First-principles data

Al$_{2}$Co$_{4}$HfMn (No. 123) | DFT-r2SCAN | volume per atom: 12 Å³ per atom